At the r2SCAN level, GaBNP [P3m1] shows a calculated E_g of 0.75 eV.

According to PBEsol+DMFT, Al4IrRh3 [P4/mmm] has a calculated E_g of 0.00 eV.